Calculated properties

clean (100)-oriented TiN surface, MoO2Cl2 adsorbed on a full inhibitor layer of isopropanol (bound by iPrOH → C3H7O* + ½ H2; 5.0 per nm²), less one molecule per cell,, 1.78 nm² supercell by r2SCAN+rVV10 (remark: it binds more strongly between the inhibitors) -> shortest distance from the molecule's Cl to the surface's Ti 2.55 Å, shortest distance from the molecule's O to the surface's Ti 1.79 Å, z(Mo, precursor) − z(top heavy atom, undisturbed layer) -0.8 Å, total Bader charge of the adsorbed molecule -1.22 e